Calculated properties

Calculations on acetic-acid cleavage of the Si–N bond in Si(NHSiH3)2(OH)–NHSiH3 (Si3N4 cluster model) in aqueous solution (plus 3 explicit H2O, etchant conc. 1 M, proceeding associatively) with LC-ωPBE-D3(BJ)/SMD//B3LYP-D4 (remark: this method missed its lab check) yield a Gibbs energy of the reactant complex relative to the separated reactants (25 °C) of 21.7 kJ/mol, a Gibbs energy of the first transition state relative to the separated reactants (Si-O forms, 25 °C) of 56.8 kJ/mol, a Gibbs energy of the intermediate relative to the separated reactants (adduct, 25 °C) of 21.7 kJ/mol, a Gibbs energy of the second transition state relative to the separated reactants (Si-N breaks, 25 °C) of 39.5 kJ/mol and a Gibbs energy of the product complex relative to the separated reactants (25 °C) of 8.5 kJ/mol.
Calculations on a F(O)-H(i) pair in HfZrO4 (Pc, no. 7) (O site, 1 Hf + 2 Zr neighbours at a mean 2.11 Å, net moment 1 μB at charge +1 and 0 μB at charge 0, metastable form at charge +1) with HISS + one-dimensional multiphonon theory with HSE06 coupling (remark: one charge is never the lowest (negative U); the host also self-traps holes; depends on where the coupling is taken; such values missed their lab check badly, and real capture can be far faster) yield a direct multiphonon capture cross-section at 300 K (hole capture at charge 0) of 6.3e-16 cm².
Calculations on an ordered monolayer of the sulfonic acid C18H38O3S (R-SO3H → RSO3* + H*, R = octadecyl, H* on a surface anion) on bare GeO2(110) in the rutile structure with optB88-vdW on rev-vdW-DF2 geometries (remark: not checked against measurements; sensitive to the slab's thickness; a small difference, which magnifies errors) yield a reaction energy per added molecule (on going from 2.80 to 3.74 per nm², negative if favourable) of -3.3 eV.
Calculations on the reaction NH2N(CH3)2(g) → NH2* + N(CH3)2* (dissociative adsorption; NH2 goes to the Al rest atom and N(CH3)2 to the Al adatom) at an adatom and the nearest rest atom (bare Al and bare Al) on clean AlN(0001)-2×2 with Al adatoms (1.00 nm² cell) with r²SCAN+rVV10 (remark: its k-points omit Γ, so the gap may be too wide) yield a highest occupied level of the slab (before the step, relative to vacuum) of -4.51 eV and a lowest unoccupied level of the slab (before the step, relative to vacuum) of -3.00 eV.